At the r2SCAN+U level, V3P6O20 (C2221) shows a width of the fully spin-polarized energy window below the VBM of 1.96 eV and a spin splitting between the conduction band edges of 0.91 eV. According to hybrid DFT (HSE06), C6H16MgO8 (P21/c) has a calculated energy band gap of 7.25 eV.